First-principles data

Crystal & System & Method & Remark & Result \\
\hline
hydrogen-passivated Si$_{0.5}$Ge$_{0.5}$(100)-2×1 surface with a single H bonded to every dimer atom & etch step (*Ge)2Si(OH)2 + H2O(g) + H2O(g) → (*Ge)Si(OH)3 + *GeH + H2O(g) (H2O breaking the Si-Ge back bond, with a second H2O as the proton's relay; once the site has reacted with 1 H2O), site: Si, initial bonds: O 1.64 Å, O 1.65 Å, Ge 2.38 Å, Ge 2.39 Å, bond broken: 2.38 Å, cell area: 1.22 nm² & r2SCAN+rVV10 & one random arrangement of the alloy & change in perpendicular dipole moment per cell from the starting surface to the end of the step (positive towards the vacuum, any evolved gas removed) -0.12 e Å \\
dimerized Si(100)-(2×1) with one terminal Si-H bond per dimer atom & etch step (*Si)2(*SiH)SiH + H(g) → (*Si)(*SiH)SiH2 + *Si (H• breaking the Si-Si back bond; doped with As; As in place of a subsurface Si, two bonds from the site), 1.18 nm² slab model & r2SCAN+rVV10 & for very heavy doping, and the dopant's effect is uncertain by about 0.1 eV & Δμ$_{z}$ per cell (surface with adsorbed products − initial surface, z pointing out of the surface) -0.22 e Å \\
α-cristobalite SiO2(101) with 4.9 single silanols per nm² & etch step (*O)2Si(OH)2 + H2O(g) → (*O)Si(OH)3 + *OH (H2O breaking the Si-O back bond, with a neighbouring group of the surface as the proton's relay; once the site has reacted with 1 H2O), 1.63 nm² cell & r2SCAN+rVV10 & the product has a lower form & Δμ$_{z}$ per cell (surface with adsorbed products − initial surface, z pointing out of the surface) 0.26 e Å \\
clean InP(110) & reaction H2S(g) → SH* + H* (dissociative adsorption; SH goes to the In atom and H to the P atom) at two bonded surface atoms (bare In and bare P), 1.47 nm² cell & r2SCAN+rVV10 & - & change in outward electric dipole moment per cell on forming the activated complex from the unreacted surface -0.10 e Å; change in the cell's outward dipole (with the products adsorbed, from the surface before the step) -0.22 e Å \\